Simulation summary

initially bare Ag(111), after adsorbing 10.4 H per nm², removal of one surface atom as AgH(g), 0.86 nm² cell
functional: RPBE//r2SCAN+rVV10
remark: not checked against measurements; an upper bound
removal energy (at the easiest site found, with any ligands taken from the surface): 1.91 eV

germanium (111) surface, fully hydrogen-terminated with one H per top Ge atom, after adsorbing 0.8 HCl per nm², removal of one surface atom as GeCl(g), 1.25 nm² cell
functional: r2SCAN+rVV10
remark: not checked against measurements; a rebuilt layer, which a real surface needn't reach; an upper bound
removal energy (at the easiest site found, with any ligands taken from the surface): 5.15 eV

H-saturated diamond(100)-(2×1) dimer rows, one H per dimer atom, removal of one surface atom as CH(g), 1.01 nm² cell
functional: rev-vdW-DF2//r2SCAN+rVV10
remark: not checked against measurements; an upper bound
removal energy (at the easiest site found, with any ligands taken from the surface): 10.79 eV

(100) surface of Si0.5Ge0.5, reconstructed p(2×2) with buckled dimers and initially bare, after adsorbing 9.8 H per square nanometre, removal of one surface atom as GeH4(g), 1.23 nm² cell
functional: HSE06//r2SCAN+rVV10
remark: not checked against measurements; a rebuilt layer, which a real surface needn't reach; an upper bound; one random arrangement of the alloy
removal energy (at the easiest site found, with any ligands taken from the surface): 3.33 eV

initially clean m-HfO2(-111) with an adsorbed HCl density of 10.7 × 10¹⁴ cm⁻², removal of one surface atom as HfCl4(g), 1.31 nm² cell
functional: HSE06//r2SCAN+rVV10
remark: not checked against measurements; a rebuilt layer, which a real surface needn't reach; an upper bound
removal energy (at the easiest site found, with any ligands taken from the surface): 0.75 eV

hydroxylated monoclinic ZrO2(001), with 7.5 bridging OH per nm², after adsorbing 7.5 HCl per nm², removal of one surface atom as H2O(g), 1.07 nm² cell
functional: HSE06//r2SCAN+rVV10
remark: not checked against measurements; a rebuilt layer, which a real surface needn't reach; an upper bound
removal energy (at the easiest site found, with any ligands taken from the surface): 1.13 eV

4H-SiC(0001), with one H on each top Si atom, after adsorbing 12.2 H per nm², removal of one surface atom as CH4(g), 0.98 nm² cell
functional: r2SCAN+rVV10
remark: not checked against measurements; a rebuilt layer, which a real surface needn't reach; an upper bound; on the hexagonally stacked one of this polytype's two terraces
removal energy (at the easiest site found, with any ligands taken from the surface): 1.82 eV

initially bare Au(111), after adsorbing 13.7 O per nm², removal of one surface atom as AuO(g), 0.87 nm² cell
functional: r2SCAN+rVV10
remark: not checked against measurements; a rebuilt layer, which a real surface needn't reach; an upper bound
removal energy (at the easiest site found, with any ligands taken from the surface): 5.24 eV

initially bare Al(100), after adsorbing 12.6 S per nm², removal of one surface atom as Al(g), 1.27 nm² cell
functional: r2SCAN+rVV10
remark: not checked against measurements; a rebuilt layer, which a real surface needn't reach; an upper bound
removal energy (at the easiest site found, with any ligands taken from the surface): 3.94 eV

hexagonal La2O3(0001), clean at the outset, after O→F exchange of 1.7 O per nm² with 2 F per O removed, removal of one surface atom as LaF3(g), 1.20 nm² cell
functional: HSE06//r2SCAN+rVV10
remark: not checked against measurements; an upper bound
removal energy (at the easiest site found, with any ligands taken from the surface): 5.34 eV

Br-adsorbed GaAs(110) (θ = 3.0 Br/nm², initially adsorbate-free surface), removal of one surface atom as GaBr3(g), 1.35 nm² cell
functional: rev-vdW-DF2//r2SCAN+rVV10
remark: not checked against measurements; a rebuilt layer, which a real surface needn't reach; an upper bound
removal energy (at the easiest site found, with any ligands taken from the surface): 3.89 eV

niobium (110) surface, bare before adsorption, with 13.0 × 10¹⁴ O atoms/cm² adsorbed, removal of one surface atom as Nb(g), 0.92 nm² cell
functional: rev-vdW-DF2//r2SCAN+rVV10
remark: not checked against measurements; an upper bound
removal energy (at the easiest site found, with any ligands taken from the surface): 7.32 eV